Computed values

trigonal Ti6MgCa5O18 [P3, no. 143]; r²SCAN; density: 3.95 g/cm³; cohesive energy: 6.43 eV/atom
tetragonal Pt2Pd2Ca2As3 [I-4m2, no. 119]; r²SCAN; density: 8.49 g/cm³; energy above competing phases: 5 meV/atom; cohesive energy: 4.50 eV/atom; states at Fermi level: 0.36 per eV per atom
buckhornite (AuBiPb2Te2S3); r2SCAN+rVV10; density: 8.16 g/cm³; energy above competing phases: -7 meV/atom; cohesive energy: 3.41 eV/atom; states at Fermi level: 0.07 per eV per atom; vs measured: density = 8.347 g/cm³ (buckhornite, orthorhombic, calculated from X-ray cell)
trigonal ThCa2S3 [P-3m1, no. 164]; r²SCAN; density: 4.91 g/cm³; cohesive energy: 5.41 eV/atom; states at Fermi level: 0.362 per eV per atom
orthorhombic Sn2RhNa [Cmcm, no. 63]; r²SCAN; density: 7.01 g/cm³; states at Fermi level: 0.379 per eV per atom
rhombohedral LiSbC2O6 [R-3, no. 148]; r²SCAN; density: 3.87 g/cm³; energy above competing phases: 51 meV/atom; cohesive energy: 5.16 eV/atom
orthorhombic Ir5Tm2B4 [Fmmm, no. 69]; r²SCAN; density: 14.98 g/cm³; energy above competing phases: -31 meV/atom; states at Fermi level: 0.28 per eV per atom
orthorhombic Bi2TlKS4 [Imma, no. 74]; r2SCAN+rVV10; density: 6.18 g/cm³; energy above competing phases: 18 meV/atom; cohesive energy: 3.29 eV/atom
Ra3BaPt2 [P-4m2]; r²SCAN; density: 8.27 g/cm³; energy above competing phases: 76 meV/atom; cohesive energy: 3.55 eV/atom; states at Fermi level: 0.51 per eV per atom
KHg(CN)2I [Cmcm]; r2SCAN+rVV10; density: 4.15 g/cm³; energy above competing phases: 368 meV/atom; cohesive energy: 4.15 eV/atom
orthorhombic AuKSe [Pmma, no. 51]; r2SCAN+rVV10; density: 5.66 g/cm³; energy above competing phases: 30 meV/atom; cohesive energy: 3.25 eV/atom
TiIrSn [F-43m]; r²SCAN; density: 10.14 g/cm³; energy above competing phases: 59 meV/atom; cohesive energy: 5.69 eV/atom; states at Fermi level: 0.86 per eV per atom
trigonal ThLi2Cl6 [P-31m, no. 162]; r2SCAN+rVV10; density: 3.57 g/cm³; energy above competing phases: 37 meV/atom; cohesive energy: 4.29 eV/atom
trigonal Ga2MgAs2S4 [P-3m1, no. 164]; optB86b-vdW; density: 3.69 g/cm³; energy above competing phases: 18 meV/atom
triclinic HgPSe2S [P-1, no. 2]; rev-vdW-DF2; density: 5.67 g/cm³; energy above competing phases: 10 meV/atom
cubic Ag2Na [Fd-3m, no. 227]; r²SCAN; density: 6.40 g/cm³; states at Fermi level: 0.29 per eV per atom
Li6PdPt2 [P6/mmm]; r2SCAN+rVV10; density: 7.45 g/cm³; energy above competing phases: 3 meV/atom; cohesive energy: 3.38 eV/atom; states at Fermi level: 0.22 per eV per atom
trigonal Al2AsHTe [P3m1, no. 156]; GGA-PBEsol; density: 3.59 g/cm³
orthorhombic Ca3BN4 [Cmmm, no. 65]; GGA-PBEsol; density: 2.79 g/cm³; states at Fermi level: 0.10 per eV per atom
rhombohedral MgRb2GeCl6 [R-3, no. 148]; r2SCAN+rVV10; density: 3.02 g/cm³; energy above competing phases: 39 meV/atom; cohesive energy: 3.44 eV/atom
AlB2 [P6/mmm]; r²SCAN; density: 3.17 g/cm³; energy above competing phases: 18 meV/atom; states at Fermi level: 0.12 per eV per atom; vs measured: density = 3.17 g/cm³ (hexagonal, X-ray)
anti-PbCl2-type Cs2Se; r2SCAN+rVV10; density: 4.47 g/cm³; energy above competing phases: -177 meV/atom; cohesive energy: 2.74 eV/atom; vs measured: Cs2Se (phase not stated): density = 4.39 g/cm³ (pycnometric), cohesive energy = 2.85 eV per atom (heats of formation)
tetragonal Bi3AgBa [I4mm, no. 107]; r²SCAN; density: 8.59 g/cm³; energy above competing phases: 96 meV/atom; cohesive energy: 2.73 eV/atom; states at Fermi level: 0.37 per eV per atom
monoclinic CsAs2F7 [C2, no. 5]; r²SCAN; density: 3.49 g/cm³; energy above competing phases: 18 meV/atom; cohesive energy: 3.71 eV/atom
LiMoO3 [R3c]; GGA-PBEsol; density: 4.90 g/cm³; states at Fermi level: 0.28 per eV per atom
tetragonal BeCdTe2 [I-42d, no. 122]; vdW-DF3-opt2; density: 5.61 g/cm³; energy above competing phases: 18 meV/atom
Chevrel-type Mo6NaS8, spin-restricted; r²SCAN; density: 5.10 g/cm³; cohesive energy: 4.79 eV/atom; states at Fermi level: 0.555 per eV per atom
monoclinic SnClF [P2_1/m, no. 11]; r2SCAN+rVV10; density: 4.24 g/cm³; energy above competing phases: 20 meV/atom; cohesive energy: 3.72 eV/atom
trigonal Sn2CuCoZr2 [P3m1, no. 156]; r²SCAN; density: 8.06 g/cm³; energy above competing phases: -16 meV/atom; cohesive energy: 4.88 eV/atom; states at Fermi level: 0.10 per eV per atom
cubic Bi3PbAc4 [Pm-3m, no. 221]; r2SCAN+rVV10; density: 8.96 g/cm³; energy above competing phases: 48 meV/atom; cohesive energy: 4.37 eV/atom; states at Fermi level: 0.38 per eV per atom
monoclinic ZnC2PH6F [P2_1/c, no. 14]; r2SCAN+rVV10; density: 2.11 g/cm³; energy above competing phases: 66 meV/atom; cohesive energy: 3.74 eV/atom
monoclinic Be2B3P7O24 [P2/c, no. 13]; r2SCAN+rVV10; density: 2.98 g/cm³; energy above competing phases: 22 meV/atom; cohesive energy: 5.84 eV/atom